Simulation summary

| formula | space group | functional | result |
|---|---|---|---|
| TiIrRhGa | I-4m2 | DFT-r2SCAN | resistivity at 300 K 20 μΩ cm |
| Ga6N5As | P31m | GFN1-xTB (tight binding) | bulk modulus 85 GPa |
| CsLiCdSe2 | I-4m2 | DFT-PBEsol | elastic constant C13 14.33 GPa; elastic constant C33 35.81 GPa; elastic constant C44 13.00 GPa; Poisson's ratio (Hill average) 0.245; longitudinal speed of sound in a polycrystal 3.008 km/s; transverse speed of sound in a polycrystal 1.749 km/s |
| InAl2Se3 | C2/m | DD-r2SCANH | theoretical smallest direct gap 2.728 eV |